Computed values

bare W(110) slab, reaction [I]* + Hf(NMe2)4 → NMe2* + [I]Hf(NMe2)3 (Hf(NMe2)4 = tetrakis(dimethylamido)hafnium) at a full inhibitor layer of iodoethane (bound by EtI → C2H4* + I* + ½ H2; 2.7 per nm²), less one molecule per cell,, 1.48 nm² periodic slab, gas held at 10 Pa | transition-state theory on r2SCAN+rVV10 (remark: not checked against measurements; from a constrained structure, not a true saddle; the reference layer relaxed to a lower form; with estimated vibrations) | log10 of the site-normalised net rate (s⁻¹) at 150 °C, parallel reactions not considered -3.6 | log10 of the site-normalised net rate (s⁻¹) at 250 °C, parallel reactions not considered -4.2 | log10 of the site-normalised net rate (s⁻¹) at 350 °C, parallel reactions not considered -4.6
β-gallium oxide, magnesium on the gallium site, charge -1, on the Ga site with 6 O at 1.94 to 2.07 Å, atom: O with 2 Ga at 1.81 to 1.90 Å and 1 Mg at 2.02 Å, 2.0 Å from the defect | HSE06 ΔSCF on r2SCAN geometries (remark: such values missed their lab check) | oxygen 1s core-electron binding energy minus its value at the same site in the defect-free lattice -0.93 eV | ΔEB(O 1s) relative to the perfect-crystal O site average -1.16 eV
ZrO2, tetragonal, S.G. P42/nmc, 18.8% of cation sites occupied by Ce, zero stress, one Zr26Ce6O64 special quasirandom structure (SQS) | HSE06 (remark: the same calculation in r2SCAN+rVV10 missed its lab check) | mean static k value at fixed strain 49.7 | smallest principal component of the clamped static dielectric tensor 21.8 | intermediate principal clamped static permittivity ε^S 61.7 | largest principal static dielectric constant at fixed strain 65.7
W(CO)6 on clean Cu2O(111), adsorbed without dissociation, 0.81/nm² | r2SCAN+rVV10 (remark: the surface is metastable, as it has a lower form; a bond of the surface opens) | deformation energy of the surface 3.13 eV | E_def(adsorbate) 2.38 eV | adsorbate-surface interaction energy relative to the deformed fragments -6.88 eV | non-local dispersion part of the adsorption energy -0.64 eV
HfO2 (Pca2₁), monodomain (101) film at a biaxial strain of 0%, Voigt axes set with 1 on the long axis and 3 on the polarization vector counted from the fluorite structure | r2SCAN+rVV10 (remark: not checked against measurements) | elastic constant C44 99 GPa | elastic constant C55 100 GPa | elastic constant C66 143 GPa
the reaction SiF3* → SiF2* + F* on Si-terminated tetragonal WSi2(112) | harmonic transition-state theory on RPBE//rev-vdW-DF2 (remark: the saddle has no imaginary mode on a rigid slab) | 200 °C forward rate constant, log10(k/s⁻¹) 4.9 | 300 °C forward rate constant, log10(k/s⁻¹) 6.1 | 400 °C forward rate constant, log10(k/s⁻¹) 7.0 | log10 of the backward rate constant in site⁻¹ s⁻¹ at 300 °C and unit coverages 7.4
amorphous ternary oxide containing gallium and zinc in a mole ratio of 1 to 1, Ga atom (neighbours O at 1.81, 1.83, 1.87 and 1.90 Å; nearest metal Zn at 3.05 Å; 4.19 Å from the defect) at an O vacancy (charge +1; the missing O was bonded to 2 Ga and 1 Zn; nearest metals Ga at 1.6 Å, Zn at 2.6 Å, Ga at 2.7 Å, Ga at 3.1 Å and Zn at 3.2 Å) | LAK on r2SCAN geometries (remark: not checked against measurements; a learned potential made the glass; the isotropic part lacks core polarization; this form is never the stable one in HSE06) | A_iso(⁶⁹Ga) 91.0 MHz | ⁶⁹Ga hyperfine tensor eigenvalue closest to zero 86.0 MHz | intermediate-magnitude ⁶⁹Ga A-tensor principal component 87.0 MHz | largest-magnitude principal component of the gallium-69 hyperfine interaction 101 MHz
gaseous CaMe, name: methylcalcium | ωB97M-V without VV10//ωB97X-D3(BJ) (remark: not checked against measurements) | orientationally averaged static electronic polarizability 21.6 Å^3